First-principles data

With r2SCAN, we obtain for Mg₂Sr₃BaSb₄ (space group Cm, no. 8) an average first-shell bond length around the Sb site of 3.165 Å.
Calculations on CaSb2S3O (space group Cm) with r2SCAN yield an average first-shell bond length around the Sb site of 2.599 Å.
With r2SCAN, we obtain for AlGaInYSb₄ (space group Pm, no. 6) an average first-shell bond length around the Sb site of 2.768 Å.